[PBE] HfTi2NbN4 (P3m1), Vac_Hf^× defect, cell size N_atoms = 32: density of states within about 0.4 eV of the Fermi level = 0.304 states/eV per atom